DFT results

With rev-vdW-DF2, we obtain for RuO2 on N-precovered Ru(0001) (5.9 N/nm²) (1.02 nm² cell) a q_Bader(ads) of -0.32 e, a change in surface work function after adsorption of 0.24 eV and a highest unscaled harmonic adsorbate frequency ω_max of 943 cm^-1.